{"compound": "Sn3GeO8", "space_group": "Immm", "system": "interstitial H", "method": "derived from HSE06, and from a hydrogen-like model (on r2SCAN's band mass), and from the study of a defect (r2SCAN, against HSE06's band edges)", "defect formation energy of hydrogen in the +1 charge state at the hydrogen donor transition level [eV]": 0.97}
{"compound": "ordered Hf0.875Zr0.125O2", "space_group": "I-4m2, tetragonal", "system": "H at an interstitial site (H_i)", "method": "derived from HSE06, and from the study of a defect (r2SCAN, against HSE06's band edges)", "defect formation energy of hydrogen in the +1 charge state at the hydrogen donor transition level [eV]": 2.19}
{"compound": "CsBe4(BO3)3", "space_group": "Pnma", "system": "interstitial H", "method": "derived from HSE06, and from the study of a defect (r2SCAN, against HSE06's band edges)", "defect formation energy of hydrogen in the +1 charge state at the hydrogen donor transition level [eV]": 1.99}
{"compound": "ordered In1.5Ga0.5O3", "space_group": "Ia-3, cubic", "system": "H at an interstitial site (H_i)", "method": "derived from HSE06, and from a hydrogen-like model (on r2SCAN's band mass), and from the study of a defect (r2SCAN, against HSE06's band edges)", "defect formation energy of hydrogen in the +1 charge state at the hydrogen donor transition level [eV]": 0.97}
{"compound": "ilmenite-type O3TiZn", "space_group": "R-3, rhombohedral", "system": "H at an interstitial site (H_i)", "method": "derived from HSE06, and from the study of a defect (r2SCAN, against HSE06's band edges)", "defect formation energy of hydrogen in the +1 charge state at the hydrogen donor transition level [eV]": 2.04}
{"compound": "BaMgO2", "space_group": "P3_121, trigonal", "system": "H at an interstitial site (H_i)", "method": "derived from HSE06, and from the study of a defect (r2SCAN, against HSE06's band edges)", "defect formation energy of hydrogen in the +1 charge state at the hydrogen donor transition level [eV]": 1.52}